First-principles data

formula	space group	method	result
GaIr2Sc6	Immm	r²SCAN	width of the hyperbolic region 0.00 eV; average imaginary part of the interband relative permittivity (800–2500 nm) 39
Ga2PdMn	P4/mmm	r²SCAN	normalized volume derivative of the magnetic moment, (V/M)(dM/dV) 0.93; hydrostatic bulk modulus 118 GPa
PtLa4AsS2	P2/m	r2SCAN+rVV10	absorptive part of the interband relative permittivity at 3 eV 4.8; absorptive part of the interband relative permittivity at 5 eV 6.6
Ca5NaO6	C2/m	r²SCAN	ħω_p 1.33 eV; Fermi velocity v_F (rms) 1.17 ×10⁵ m/s; electrical resistivity times electron MFP 36.8 ×10⁻¹⁶ Ω m²; min. plasma freq. 1.29 eV; largest intraband plasma frequency 1.38 eV; product of bulk resistivity and mean free path (ρ_0λ) along the optimal axis 34.1 ×10⁻¹⁶ Ω m²
CrWB	Pmma	r²SCAN	shortest B–B bond length 1.96 angstrom; NN Cr–B separation 2.14 angstrom; NN W–B separation 2.34 angstrom
Rb7GdFe6O34P8	P-1	r2SCAN+U	electron effective mass m_n* (density of states) 17 m_e; N_C (300 K) 1.8e+21 cm⁻³; energy separation to the next conduction band of the same spin 0.08 eV; ΔE from CBM to opposite-spin CBM 0.01 eV; density of states effective mass of holes 9.8 m_e; effective density of states for holes at room temperature 7.6e+20 cm⁻³
HfGa2BaCl8	P2/m	r2SCAN+rVV10	in-plane electron mass 1.9 m_e; electron effective mass m_n* (density of states) 2.2 m_e; N_C (300 K) 8.2e+19 cm⁻³; ΔE to next CB 0.06 eV; hole effective mass m_h* 1.2 m_e; in-plane hole effective mass 0.97 m_e
PtSrSb	P6_3/mmc	r2SCAN+rVV10	G-modulus 26.9 GPa; E-modulus 71.7 GPa; Poisson ratio 0.33; density 8.37 g/cm³; hydrostatic bulk modulus 61.6 GPa; universal elastic anisotropy index 0.77
BeRbCl3	C2/m	r2SCAN+rVV10	energy above hull (E_hull) 0.0 meV/atom; crystal binding energy relative to isolated atoms 3.75 eV/atom; density 2.67 g/cm³
Au4AgCu7	C2/m	r²SCAN	Cu-3d N(E_F) per eV per Cu atom 0.091; Ag-4d N(E_F) per eV per Ag atom 0.037; Au-5d N(E_F) per eV per Au atom 0.069
InZn4Pt3Sr2	P-4m2	r²SCAN	Sr-4d N(E_F) per eV per Sr atom 0.37; Pt-5d N(E_F) per eV per Pt atom 0.23; Zn-3d N(E_F) per eV per Zn atom 0.010; In-5s N(E_F) per eV per In atom 0.089; In-5p N(E_F) per eV per In atom 0.72
Pt4Pd7Rh	P-3m1	r²SCAN	mean Bader charge on rhodium atoms 0.07 e; mean Bader charge on palladium atoms 0.05 e; mean Bader charge on platinum atoms -0.11 e